Simulation summary

With vdW-DF-C09, we obtain for N substituting for O (site 1 of 6) in Ti5VO10 [Amm2] (5% N) a mean density of states in a window of roughly ±0.4 eV centred on E_F of 0.532 states/eV per atom, a DOS spin polarization near E_F of 20.66 %, a total magnetization of the cell of 4.994 Bohr magnetons and a maximum atom-resolved spin moment of 1.948 Bohr magnetons.

With PBE, we obtain for ordered W0.25Mo0.75 [Cmmm, no. 65] a mean density of states in a window of roughly ±0.4 eV centred on E_F of 0.621 states/eV per atom.

Calculations on P incorporated on the Ge sublattice (site 1 of 7) in ordered Sn0.25Ge1.75C [Cm, no. 8] (substituted fraction x = 1/21) with PBEsol yield a mean density of states in a window of roughly ±0.4 eV centred on E_F of 0.203 states/eV per atom.

Calculations on Sb incorporated on the Si sublattice (12-fold site) in C49-TiSi2 (with 25% antimony) with LAK yield a mean density of states in a window of roughly ±0.4 eV centred on E_F of 0.514 states/eV per atom.

With LDA, we obtain for Zr2Rh [I4/mcm] a mean density of states in a window of roughly ±0.4 eV centred on E_F of 1.255 states/eV per atom.

Calculations on Li incorporated on the Ge sublattice in GeSb2Te4 [R-3m, no. 166] (substituted fraction x = 1/4) with r2SCAN yield a mean density of states in a window of roughly ±0.4 eV centred on E_F of 0.413 states/eV per atom.

With PBE, we obtain for Cu substituting for Mn in KMn2As2 [I4/mmm] (1 in 10) a mean density of states in a window of roughly ±0.4 eV centred on E_F of 0.564 states/eV per atom, a DOS spin polarization near E_F of 11.05 %, a total magnetization of the cell of 2.338 Bohr magnetons and a maximum atom-resolved spin moment of 3.147 Bohr magnetons.

Calculations on Au substituting for Ir (site 2 of 2) in VIr3 [I4/mmm] (1 in 24) with PBEsol yield a mean density of states in a window of roughly ±0.4 eV centred on E_F of 0.784 states/eV per atom.

Calculations on AgSe [F-43m] with PBE+D4 yield a mean density of states in a window of roughly ±0.4 eV centred on E_F of 0.810 states/eV per atom.

With PBEsol, we obtain for a neutral vacant Mn site in SrMn2As2 [P-3m1, no. 164] (supercell size: 30 atoms) (remark: not the ground state) a mean density of states in a window of roughly ±0.4 eV centred on E_F of 0.768 states/eV per atom, a DOS spin polarization near E_F of -8.32 %, a total magnetization of the cell of 26.37 Bohr magnetons and a maximum atom-resolved spin moment of 2.811 Bohr magnetons.

Calculations on RuIrO4 [P-421m, no. 113] with BLYP yield a mean density of states in a window of roughly ±0.4 eV centred on E_F of 0.529 states/eV per atom.

Calculations on VMoS2Se2 [P3m1] with PBE+D3(BJ) yield a mean density of states in a window of roughly ±0.4 eV centred on E_F of 0.290 states/eV per atom, a DOS spin polarization near E_F of -20.73 % and a maximum atom-resolved spin moment of 0.728 Bohr magnetons.